r²SCAN predicts that Ti4CuGaC2 (space group No. 187) has a Ga 4p electron count per atom (filled states) of 2.3, a band center ε_4p − EF of occupied Ga states of -2.54 eV, a C 2p electron count per atom (filled states) of 3.4 and a band center ε_2p − EF of occupied C states of -3.48 eV.
r2SCAN+rVV10 predicts that ordered Mg0.5Hg0.5Br (space group No. 166) has a Hg 5d electron count per atom (filled states) of 10, a VBM-referenced center of mass of the occupied Hg 5d partial DOS of -4.77 eV, a Br 4p electron count per atom (filled states) of 5.7 and a VBM-referenced center of mass of the occupied Br 4p partial DOS of -3.65 eV.